DFT results

- BiCsO₂ (C2/c), using the RbBiO₂ cell parameters: DFT-r2SCAN minimum optical phonon frequency ω_min at the Γ point (imaginary modes negative) 48.33 1/cm
- PbNi₃PtSi (P3m1): SevenNet-l3i5 (machine-learned potential) minimum optical phonon frequency ω_min at the Γ point (imaginary modes negative) 15.08 1/cm
- ordered TaMoGe₁.₅Si₂.₅ (Amm2): MACE-MPA-0 (machine-learned potential) minimum optical phonon frequency ω_min at the Γ point (imaginary modes negative) 92.42 1/cm
- SnGe (Pmma), +1.5% shear strain between [100] and [010]: DFT-PBE minimum optical phonon frequency ω_min at the Γ point (imaginary modes negative) 48.61 1/cm
- gamma-gallium monoselenide, under biaxial strain of +1.2% in the (0001) plane: rev-vdW-DF2 minimum optical phonon frequency ω_min at the Γ point (imaginary modes negative) 55.71 1/cm
- LaTeCl (P4/nmm): DFT-r2SCAN minimum optical phonon frequency ω_min at the Γ point (imaginary modes negative) 62.74 1/cm
- RbCs₅F₆ (P-3m1): SevenNet-0 (machine-learned potential) minimum optical phonon frequency ω_min at the Γ point (imaginary modes negative) 23.81 1/cm
- Hf₂PbBaO₆ (Pmm2): DFT-PBEsol minimum optical phonon frequency ω_min at the Γ point (imaginary modes negative) 34.65 1/cm
- CsHf2P2 (I4/mmm): PET-OMat-S (machine-learned potential) minimum optical phonon frequency ω_min at the Γ point (imaginary modes negative) 12.32 1/cm
- CdSn2As2 (R-3m): DFT (LDA) minimum optical phonon frequency ω_min at the Γ point (imaginary modes negative) 70.00 1/cm
- MoSeTe (P-3m1), (0001) biaxial strain, ε_∥ = +3%, ε_⊥ = 0: PBE+D3(BJ) minimum optical phonon frequency ω_min at the Γ point (imaginary modes negative) 26.09 1/cm
- BAl₂As₂Sb (Imm2): DFT-PBEsol minimum optical phonon frequency ω_min at the Γ point (imaginary modes negative) 90.74 1/cm, mean electronic dielectric constant ε_∞ 11.47
- PbGe₂C (P-6m2): PET-OMAD-S (machine-learned potential) minimum optical phonon frequency ω_min at the Γ point (imaginary modes negative) 33.58 1/cm
- cubic perovskite KNiF3 (Pm-3m): PBEsol+U (remark: not the ground state) minimum optical phonon frequency ω_min at the Γ point (imaginary modes negative) 130.1 1/cm
- La2RuAlO6 (P4/mmm): PET-OMat-S (machine-learned potential) minimum optical phonon frequency ω_min at the Γ point (imaginary modes negative) -72.42 1/cm
- Ti₂N₂O (Cmc2₁): DFT-PBEsol minimum optical phonon frequency ω_min at the Γ point (imaginary modes negative) 106.2 1/cm, mean electronic dielectric constant ε_∞ 6.027, n_avg (long-wavelength limit, mean over directions) 2.455